Simulation summary

CCSD(T)//ωB97X-D3(BJ) run on gas-phase dissociation c-Si6H12 → H11Si6 (SMILES [SiH]1[SiH2][SiH2][SiH2][SiH2][SiH2]1) + H, parent molecule: cyclohexasilane (remark: not checked against measurements) finished: bond dissociation energy (BDE) at 0 K = 3.61 eV